Simulation summary

Q: What does r2SCAN give for PN₂H (phosphorus nitride imide) (P2₁2₁2₁)?
A: The average partial charge on phosphorus by Bader partitioning is 3.67 e, the average partial charge on nitrogen by Bader partitioning is -2.07 e and the average partial charge on hydrogen by Bader partitioning is 0.47 e.

Task: estimate the r2SCAN result for RhPt₃Al₂ (Pmc2₁).
Answer: average partial charge on rhodium by Bader partitioning -0.76 e, average partial charge on platinum by Bader partitioning -1.21 e and average partial charge on aluminum by Bader partitioning 2.20 e

Task: estimate the r²SCAN+U+rVV10 result for KCu2MoCl8 (P-1).
Answer: average partial charge on potassium by Bader partitioning 0.88 e, average partial charge on copper by Bader partitioning 0.86 e, average partial charge on molybdenum by Bader partitioning 1.98 e and average partial charge on chlorine by Bader partitioning -0.57 e

Q: What does r²SCAN+rVV10 give for C₁₀H₁₄Cl₂CoN₂O₂ (P-1)?
A: The average partial charge on nitrogen by Bader partitioning is -1.34 e, the average partial charge on hydrogen by Bader partitioning is 0.24 e, the average partial charge on cobalt by Bader partitioning is 1.36 e, the average partial charge on carbon by Bader partitioning is 0.20 e, the average partial charge on oxygen by Bader partitioning is -1.24 e and the average partial charge on chlorine by Bader partitioning is -0.73 e.